Computed values

When a surface Hf atom (bonded to 5 O, and to F of the adsorbate; 0.9 Å below the adsorbate-free surface's top heavy atom; Hf-O 1.92 to 2.41 Å, Hf-adsorbate F 2.08 Å) beside reacted hexafluorobutadiene (split into C4F4 (on Hf and O) and 2 × F (on Hf)) on pristine monoclinic HfO<sub>2</sub>(001) (at a coverage of 0.95/nm²) is calculated with r²SCAN on r²SCAN+rVV10 geometries (remark: the surface is metastable, as it has a lower form; other products may be lower), the ground-state QTAIM charge of Hf is 2.61 e and the Bader charge on Hf in the core-hole state, including the charge of the hole is 2.76 e.

We ran r²SCAN on r²SCAN+rVV10 geometries on a Hf atom (bonded to O and 7 C, and to 3 Ru of the surface) of intact adsorbed Hf(MeCp)2Me(OMe) on Ru(0001) (clean surface) (at a coverage of 0.63/nm²) (remark: partly dissociated, with a bond stretched by over 18%; at best metastable, as a reacted form is lower) and found that its ground-state QTAIM charge of Hf is 2.04 e, its Bader charge on Hf in the core-hole state, including the charge of the hole is 1.77 e and its extra electrons in the adsorbate's Bader volumes with the core hole relative to the ground state (overestimate of charge transfer) is 1.04.

We ran r²SCAN on hafnium diffusion by exchange with a vacancy in TaB<sub>2</sub> [P6/mmm, hexagonal] (substituting for Ta, as a complex with a vacant Ta site) and found that its Q<sub>Bader</sub>(Hf), lowest-energy state is 1.71 e, its magnetic moment of Hf in the lowest-energy state is 0 μ_B, its relaxation volume in the lowest-energy state is -2.4 Å^3, its d<sub>min</sub>(Hf-B) in the lowest-energy configuration is 2.44 Å and its d<sub>min</sub>(Hf-Ta) in the lowest-energy configuration is 3.10 Å.

When a Hf atom (bonded to 4 I, and to 2 O of the surface) of intact adsorbed HfI4 on amorphous SiO<sub>2</sub> terminated with 2.1 OSiMe3 and 2.1 OH per nm² (at a coverage of 0.69/nm²) is calculated with r²SCAN on r²SCAN+rVV10 geometries (remark: one small patch, and a learned potential made the glass; the surface is metastable, as it has a lower form), the ground-state QTAIM charge of Hf is 2.13 e, the Bader charge on Hf in the core-hole state, including the charge of the hole is 1.92 e and the extra electrons in the adsorbate's Bader volumes with the core hole relative to the ground state (overestimate of charge transfer) is 0.17.